DFT results

According to HSE06, La2Ni4SbAs3 (P-4m2) has a density of states within about 0.4 eV of the Fermi energy of 0.383 states/eV per atom.
According to r²SCAN, Ru replacing Os in CsRb2OsO4 (I-4m2) (1 in 4) (remark: doubtful: the cell's symmetry or starting geometry may have kept it from a lower structure) has a density of states within about 0.4 eV of the Fermi energy of 0.363 states/eV per atom and a degree of spin polarisation around EF of 90.76 %.